We ran DD-PBE0 on HSE06 geometries on a pair made of the O self-interstitial and Zr at the Hf position in ferroelectric orthorhombic hafnium(IV) oxide (charge -1, spin 1/2, about C1 symmetry, nucleus: Hf with 7 O at 2.05 to 2.22 Å, 2.07 Å from the atom with the most spin) (remark: this charge is never the stable one; the electron may be partly the host's own; the isotropic part lacks core polarization) and found that its isotropic hyperfine coupling constant of ¹⁷⁷Hf is -11.4 MHz and its ¹⁷⁷Hf anisotropic hyperfine parameter b (A∥ = a + 2b) is -0.44 MHz.